1. Hf(OiPr)4 adsorbed on α-cristobalite SiO2(101) with 4.9 single silanols per nm², coverage 0.61 per nm², reacted: HfC12H29O4 (with H from the surface, on O): rev-vdW-DF2//r2SCAN+rVV10 (remark: the same calculation in r2SCAN+rVV10 missed its lab check; counts from the monomer, though the vapour can be largely dimers; other products may be lower) reactive adsorption energy from the gas (negative if exothermic) -1.98 eV